According to DFT (r2SCAN), KCo2Se2 in I4/mmm has an average net Bader charge per K atom of 0.81 e, an average net Bader charge per Co atom of 0.54 e and an average net Bader charge per Se atom of -0.94 e.
According to DFT (r2SCAN), TaRuAu in #107 has an average net Bader charge per Ta atom of 1.51 e, an average net Bader charge per Ru atom of -0.64 e and an average net Bader charge per Au atom of -0.87 e.
At the DFT (r2SCAN) level, Hf6Fe5Ni in #71 shows an average net Bader charge per Hf atom of 1.30 e, an average net Bader charge per Fe atom of -1.29 e and an average net Bader charge per Ni atom of -1.33 e.
According to r2SCAN+rVV10, Y6OsCl10 in P-1 has an average net Bader charge per Y atom of 1.83 e, an average net Bader charge per Os atom of -2.99 e and an average net Bader charge per Cl atom of -0.80 e.
At the r2SCAN+rVV10 level, La6GeS4 in #63 shows an average net Bader charge per La atom of 1.39 e, an average net Bader charge per Ge atom of -2.01 e and an average net Bader charge per S atom of -1.59 e.
According to DFT (r2SCAN), ScZrZn2 in #123 has an average net Bader charge per Sc atom of 1.44 e, an average net Bader charge per Zr atom of 1.09 e and an average net Bader charge per Zn atom of -1.27 e.
According to DFT (r2SCAN), double perovskite Ba2YBiO6 in Fm-3m has an average net Bader charge per Ba atom of 1.60 e, an average net Bader charge per Y atom of 2.21 e, an average net Bader charge per Bi atom of 2.62 e and an average net Bader charge per O atom of -1.34 e.
At the r2SCAN+rVV10 level, TaTe2 in #42 shows an average net Bader charge per Ta atom of 1.30 e and an average net Bader charge per Te atom of -0.65 e.